We ran r2SCAN+rVV10 on (001)-oriented monoclinic P21/c HfO$_2$ between two O-ended IrO$_2$(100) electrodes, short-circuited (8 cation planes thick, clamped to the polar phase's lattice, twofold axis a along the polar phase's long axis, rutile IrO2 strained to fit the film, abrupt single-domain model) (remark: not checked against measurements) and found that its second in-plane principal strain ε$_2$ of the electrode lattice-matched to the film (tension positive) is -5.1 % and its highest eigenvalue of the in-plane strain tensor of the electrode matched to the film (tension positive) is -3.4 %.
When a shorted capacitor of polar (Pca21) Hf0.5Zr0.5O2 (001) between Ti(0001) electrodes (8 cation planes thick, ordered alloy, hcp Ti strained to fit the film, abrupt single-domain model, polarization counted from cubic fluorite) is calculated with r2SCAN+rVV10 (remark: not checked against measurements), the second in-plane principal strain ε$_2$ of the electrode lattice-matched to the film (tension positive) is 3.2 % and the highest eigenvalue of the in-plane strain tensor of the electrode matched to the film (tension positive) is 3.5 %.